YSc3Al2N6 [Pm] was studied in PBEsol, where its mean separation ⟨d⟩ between scandium and its 6 closest neighbors equals 2.246 Å and its mean separation ⟨d⟩ between aluminum and its 6 closest neighbors equals 2.248 Å.

Within PBEsol, the (110) surface plane of HfCrFeAl [F-43m] (8.6 Å thick layer) is found to have a surface formation energy of 2.47 J/m².